Computed values

transition-state theory on rev-vdW-DF2//r2SCAN+rVV10 run on amorphous SiO2 film surface with an areal OH density of 4.1/nm², isopropoxodimethylaluminium adsorbed on a full inhibitor layer of bis(dimethylamino)dimethylsilane (bound by SiMe2(NMe2)2 + H* → SiC4H12N* + C2H7N; 2.1 per nm²), less one molecule per cell,, 1.45 nm² cell (remark: not checked against measurements; one patch of a glass that a learned potential made; the reference layer relaxed to a lower form; the slab has a lower form; with estimated vibrations) finished: Arrhenius activation energy of molecular desorption at 250 °C = 1.35 eV, lg(k_des/s⁻¹), molecular desorption, T = 150 °C = 3.1, lg(k_des/s⁻¹), molecular desorption, T = 250 °C = 6.2, lg(k_des/s⁻¹), molecular desorption, T = 350 °C = 8.3
transition-state theory on HSE06-D3(BJ)//r2SCAN+rVV10 run on amorphous Si3N4 with 4.3 NH2 and 4.3 NH per nm², RuO4 adsorbed on a full inhibitor layer of 1,2,4-triazole (bound by triazole + NH2* → C2H2N3* + NH3; 3.4 per nm²), 1.16 nm² cell (remark: not checked against measurements; one patch of a glass that a learned potential made; the slab has a lower form; with estimated vibrations) finished: Arrhenius activation energy of molecular desorption at 250 °C = 0.52 eV, lg(k_des/s⁻¹), molecular desorption, T = 150 °C = 9.1, lg(k_des/s⁻¹), molecular desorption, T = 250 °C = 10.4, lg(k_des/s⁻¹), molecular desorption, T = 350 °C = 11.1